When Au incorporated on the Pd sublattice in Ni$_{2}$PtPdGe$_{2}$ (space group P4mm, No. 99) (1 in every 4 substituted) is calculated with r2SCAN, the ΔE$_{sub}$ is 1.5 eV. We ran SevenNet-l3i5 (machine-learned potential) on Cl incorporated on the F sublattice (2-fold site) in Zn$_{2}$SiF$_{8}$ (space group C2/m, No. 12) (1 in every 24 substituted) and found that its ΔE$_{sub}$ is 2.7 eV. When Au incorporated on the Zn sublattice in Al$_{2}$ZnCu$_{4}$Ti (space group P4/mmm, No. 123) (1 in every 4 substituted) is calculated with SG4 (remark: doubtful: it includes the strain energy of another functional's geometry), the ΔE$_{sub}$ is 0.1 eV. When Hf incorporated on the Zr sublattice (site 1 of 2) in Al$_{2}$ZnNiIr$_{2}$Zr$_{3}$ (space group Cm, No. 8) (1 in every 9 substituted) is calculated with r²SCAN+SOC (remark: doubtful: it includes the strain energy of another functional's geometry), the ΔE$_{sub}$ is 0.0 eV. We ran r²SCAN+SOC on Ta incorporated on the Hf sublattice (site 1 of 3) in Hf$_{5}$N$_{4}$ (space group R$\bar{3}$m, No. 166) (1 in every 20 substituted) (remark: doubtful: it includes the strain energy of another functional's geometry) and found that its ΔE$_{sub}$ is 1.8 eV. When Ni substituting for Pt in LaPt4Zn (space group F-43m) (1 in 16) is calculated with HSE06, the ΔE$_{sub}$ is 0.7 eV. We ran PBEsol on Bi incorporated on the Cd sublattice (site 2 of 2) in Cd$_{2}$GeSiP$_{4}$ (space group I$\bar{4}$, No. 82) (1 in every 10 substituted) and found that its ΔE$_{sub}$ is 2.1 eV. When Bi substituting for Fe in FeB (space group Cmcm) (1 in 12) is calculated with mBEEF (remark: doubtful: it includes the strain energy of another functional's geometry), the ΔE$_{sub}$ is 8.3 eV.